Calculated properties

With r2SCAN meta-GGA, we obtain for a Ga atom (bonded to 4 O; 2.86 Å from the defect) at an O vacancy holding two H (charge +2; as one H on metal and a hydroxyl; the missing O was bonded to 3 In; nearest metals In at 2.0 Å, In at 2.1 Å, In at 2.3 Å, Zn at 3.1 Å and In at 3.2 Å) in InGaZnO4 in the amorphous phase (remark: not checked against measurements; a learned potential made the glass; without the cell's charged background, about 0.2 eV higher per unit of positive charge; with the core hole its sign may differ) an initial-state contribution to the Ga 1s binding energy shift from the average over Ga atoms in the defect-free film of 0.11 eV and an initial-state chemical shift of the Ga 1s XPS binding energy from the same atom's defect-free value of 0.07 eV.